Formula; Space group; System; Functional; Surface energy per unit area [J/m^2]
Zr2SbSe6; P-31m; (0001) surface; r2SCAN+rVV10; 0.15